AuBaP in P-6m2; LDA (VWN); theoretical energy gap: 0.00 eV
NiPt2Ta3 in P21/m, constrained to the Zr3Pt2Ni lattice; r2SCAN; theoretical energy gap: 0.00 eV